According to PET-OMat-S (machine-learned potential), a (001)-oriented orthorhombic CHfN2Ti2 surface (space group Immm) (13.9 Å thick film) has a surface formation energy of 2.48 J/m^2.

At the r2SCAN+rVV10 level, a sheet of GeBi2Se2Te2 (space group R3m) (2 layers) (remark: doubtful) shows a work function of 6.12 eV.

According to DFT-LDA, S_P (next to 6 Ru and 3 Sc) in hexagonal PRuSc (space group P-62m) (16.7% S doping) has an electronic density of states near the Fermi level (within about 0.4 eV) of 0.436 states/eV per atom.

At the HSE06@PBE level, a (100)-oriented ferroelectric orthorhombic hafnium dioxide surface (7.9 Å thick film) shows a computed band gap of 5.90 eV. As measured, bulk HfO2 (monoclinic, P21/c) has a band gap of 5.7 eV.